Formula  Space group  Case  Theory  Remark  Result
ScIrPdGa  I-4m2  -  DFT (r2SCAN)  -  size of the Ir NMR quadrupolar coupling C_Q 145 MHz; highest nuclear quadrupole resonance frequency of iridium 72.5 MHz
alpha-ZrW2O8  -  substitutional niobium on the zirconium site (Nb_{Zr})  r²SCAN with HSE06 band edges  -  (+1/0) level relative to the valence band maximum 3.89 eV; (+1/0) level's depth below the conduction band minimum 1.29 eV; (0/-1) level relative to the valence band maximum 4.59 eV; (0/-1) level's depth below the conduction band minimum 0.59 eV; (-1/-2) level relative to the valence band maximum 5.11 eV; (-1/-2) level's depth below the conduction band minimum 0.07 eV
TlErSnCl6  P312  -  hybrid DFT (HSE06)  4f levels left out  calculated electronic band gap E_g with SOC included 4.27 eV; calculated direct band gap with SOC 4.38 eV
WMoPt3  C2/m  -  DFT (r2SCAN)  -  zz component of the Mo electric-field-gradient tensor in its principal axis system 1.58 ×10²¹ V/m²; size of the Mo NMR quadrupolar coupling C_Q 0.840 MHz; highest nuclear quadrupole resonance frequency of molybdenum 0.249 MHz
Nd2Sb  I4/mmm  -  r²SCAN+rVV10  -  zz component of the Sb electric-field-gradient tensor in its principal axis system 0.39 ×10²¹ V/m²; size of the Sb NMR quadrupolar coupling C_Q 5.18 MHz; highest nuclear quadrupole resonance frequency of antimony 1.55 MHz
Sr2HgBi2  Cmc21  -  r²SCAN+rVV10  -  zz component of the Hg electric-field-gradient tensor in its principal axis system 7.48 ×10²¹ V/m²; η of the EFG at Hg 0.61; size of the Hg NMR quadrupolar coupling C_Q 70.0 MHz; highest nuclear quadrupole resonance frequency of mercury 37.1 MHz
ZrVAs  I4/mmm  -  DFT (r2SCAN)  -  energy change from the most favourable altermagnetic order to the most favourable competing order 1.6 meV per magnetic atom
LiMnIrH6  F-43m  -  r²SCAN+SOC  -  Mn orbital moment for magnetization along the c axis 0.023 μ_B; manganese orbital moment m_orb for S ∥ a 0.021 μ_B